At the r2SCAN level, CaLa₃Si₈ [P-4m2, No. 115] (remark: metallic, and in good metals electrons carry most of the heat) shows a Pugh ratio (K/G) of 1.76, a longitudinal sound velocity v_L of 5.55 km s⁻¹, a transverse wave speed c_T of 3.16 km s⁻¹, an average sound velocity of 3.51 km s⁻¹, a θ_Debye of 375 K and a lower limit of lattice thermal conductivity of 0.85 W/m·K.
At the r²SCAN+rVV10 level, CuITe₂ [P2₁/c, No. 14] shows a Pugh ratio (K/G) of 1.79, a longitudinal sound velocity v_L of 2.48 km s⁻¹, a transverse wave speed c_T of 1.40 km s⁻¹, an average sound velocity of 1.56 km s⁻¹, a θ_Debye of 147 K and a lower limit of lattice thermal conductivity of 0.30 W/m·K.
At the r2SCAN level, HNaO₄SiZn [P2₁2₁2₁, No. 19] shows an electron effective mass m* of 0.46 m_e.
According to r²SCAN+rVV10, BaBi₂Sc₂ [I4/mmm, No. 139] has a ⟨ε_2^inter⟩ (800–2500 nm) of 5.2.
According to r²SCAN+rVV10, C₇H₁₀ClN [Pca2₁, No. 29] has a number of 3p electrons per chlorine atom in filled states of 5.7 and a DOS-weighted average of E − E_VBM over occupied Cl 3p states of -1.00 eV.
At the r2SCAN level, HfZr2Ni3PdAs4 [Pm] shows a Fermi-level DOS projected onto Hf 5d orbitals (per eV per Hf atom) of 0.19, a Fermi-level DOS projected onto Zr 4d orbitals (per eV per Zr atom) of 0.21, a Fermi-level DOS projected onto Ni 3d orbitals (per eV per Ni atom) of 0.16, a Fermi-level DOS projected onto Pd 4d orbitals (per eV per Pd atom) of 0.064, a Fermi-level DOS projected onto As 4s orbitals (per eV per As atom) of 0.005 and a Fermi-level DOS projected onto As 4p orbitals (per eV per As atom) of 0.061.
At the r²SCAN+U level, NaZnVF6 [P-31c] shows a ΔH_f of -2.96 eV per atom.
According to r2SCAN, La₄Mg₃Ni [P4/mmm, No. 123] has a number of 5d electrons per lanthanum atom in filled states of 2.6, a barycentre of the filled part of the La 5d band referenced to the Fermi energy of -1.35 eV, a number of 4f electrons per lanthanum atom in filled states of 0.1, a barycentre of the filled part of the La 4f band referenced to the Fermi energy of -0.91 eV, a number of 3d electrons per nickel atom in filled states of 8.8 and a barycentre of the filled part of the Ni 3d band referenced to the Fermi energy of -1.63 eV.
According to r2SCAN, CaO2 [Immm] has a cell volume per atom of 12.7 Å³/atom.
At the r²SCAN+U level, Li2MnGeO4 [Pmn21] shows a ΔH_f of -2.18 eV per atom.
According to r2SCAN, Co₄NiSc₅ [P4/mmm, No. 123] has a normalized volume derivative of the magnetic moment, (V/M)(dM/dV) of 2.04 and a bulk modulus −V(∂P/∂V) of 104 GPa.
According to r²SCAN+U, Mn₁₁O₁₆Zn [C222, No. 21] has a shear modulus of elasticity of 52.7 GPa, a Young's modulus E of 141 GPa, a Poisson's ratio (μ) of 0.34, a calculated density of 4.90 g/cm^3, a bulk modulus −V(∂P/∂V) of 143 GPa and a universal anisotropy factor A_U of 0.93.
At the r2SCAN level, MgMnS₈Sc₄ [R3m, No. 160] shows a cell volume per atom of 21.7 Å³/atom.
According to r2SCAN, Au₃Ge [Pmmn, No. 59] has a ΔH_f of 0.07 eV per atom.
At the r²SCAN+U level, Li4CoSnO6 [C2] shows a max. atomic-sphere spin moment m_s of 1.06 Bohr magnetons.
At the r2SCAN level, NiPt₂Sc₃Sn₃ [P-62m, No. 189] shows a Ni NQCC (absolute value) of 11.9 MHz, a maximum nickel nuclear quadrupole resonance (NQR) frequency of 5.94 MHz, an electric field gradient V_zz at Sn of -6.58 ×10²¹ V/m² and a quadrupole asymmetry parameter for tin of 0.69.
According to r²SCAN+rVV10, Br₃Ga [P2₁/c, No. 14] has a ΔH_f of -0.91 eV per atom. Experiment gives Br3Ga (phase not stated) a formation enthalpy of -386.6 kJ/mol (298 K).
At the r2SCAN level, BaPd₃Pt₂ [P6/mmm, No. 191] shows a C11 of 155 GPa, a C12 of 91.0 GPa, a C13 of 107 GPa, a C33 of 260 GPa and a C44 of 62.2 GPa.
At the r²SCAN+U level, Mn₄O₁₂Sr₇ [P2₁/c, No. 14] shows a number of 3d electrons per manganese atom in filled states of 5.1, a DOS-weighted average of E − E_VBM over occupied Mn 3d states of -3.59 eV, a number of 2p electrons per oxygen atom in filled states of 5.2 and a DOS-weighted average of E − E_VBM over occupied O 2p states of -2.73 eV.
According to r²SCAN shifted to the HSE06 gap, CuHfNS [R-3m, No. 166] has a n(0) of 2.80, a high-frequency relative permittivity of 7.82, a real part of the complex refractive index at 589 nm of 2.96, a long-wavelength Δn of 0.155, a birefringence (λ = 589 nm) of 0.188 and a photon energy hν at the 1 per micron onset of direct absorption of 3.45 eV.
At the r2SCAN level, BaMg10Au2 [Fmmm] shows an interband contribution to ε_2 at 0.5 eV of 145, an interband contribution to ε_2 at 0.75 eV of 72, an interband contribution to ε_2 at 1 eV of 39, an interband contribution to ε_2 at 1.25 eV of 35, an interband contribution to ε_2 at 1.5 eV of 27 and an interband contribution to ε_2 at 2 eV of 14.
At the r2SCAN level, CsBe2InF8 [C2/m] shows a cell volume per atom of 16.2 Å³/atom.
According to r2SCAN, MoMn3Pd12 [P4/mmm] has a Mo atomic magnetic moment μ(Mo) of 0.21 Bohr magnetons.
According to r2SCAN, BaMgO₆SrTe [F-43m, No. 216] has an electron DOS mass m_de of 0.39 m_e, a N_c at 300 K of 6e+18 cm⁻³, a splitting between the lowest and second-lowest conduction bands of 2.73 eV, a hole effective mass of 2.0 m_e, a DOS effective mass m*_DOS (holes) of 6.2 m_e and a N_V (300 K) of 3.9e+20 cm⁻³.
According to r2SCAN, AlHf₃Pd₄ [P4/mmm, No. 123] has an average Bader volume of Hf of 14.1 Å3, an average Bader volume of Pd of 21.3 Å3 and an average Bader volume of Al of 9.1 Å3.
According to r2SCAN, As₂LaNiPd [P4/nmm, No. 129] has a free-carrier plasma energy without interband screening of 3.68 eV, a lowest principal unscreened plasma frequency of 2.87 eV, a position of the lowest plasmon resonance of 15.57 eV, a total solar absorptance of an opaque surface of 47 %, a VLT (10 nm film) of 33 % and a hyperbolic bandwidth of 0.00 eV.
According to r2SCAN, CuSbBO5 [C2/c] has a computed direct gap E_g^dir of 1.33 eV and a computed energy gap including spin-orbit interaction of 1.27 eV.
At the r2SCAN level, In₈PtY₂ [P4/mmm, No. 123] shows a L* of 85, an a* coordinate in CIELAB color space of 0.00, a CIELAB yellow-blue coordinate b* of 0.00 and a C* of 0.00.
According to r²SCAN+rVV10, C₈H₈Cl₂N₄Zn [Ccce, No. 68] has a DOS effective mass m*_DOS (holes) of 3.5 m_e, a N_V (300 K) of 1.6e+20 cm⁻³ and an energy offset between the first and second valence bands of 0.04 eV.
According to r2SCAN, BaPRuZn [P4/nmm, No. 129] has a ΔH_f of -0.69 eV per atom.
According to r2SCAN, B₃Fe₂ [P6₃/mmc, No. 194] has an interband contribution to ε_2 at 0.5 eV of 39, an interband contribution to ε_2 at 0.75 eV of 23, an interband contribution to ε_2 at 1 eV of 15, an interband contribution to ε_2 at 1.25 eV of 17, an interband contribution to ε_2 at 1.5 eV of 16 and an interband contribution to ε_2 at 2 eV of 23.
At the r2SCAN level, Pt₂Sr₃Zn₉ [Immm, No. 71] shows a hyperbolic bandwidth of 0.00 eV and a ⟨ε_2^inter⟩ (800–2500 nm) of 46.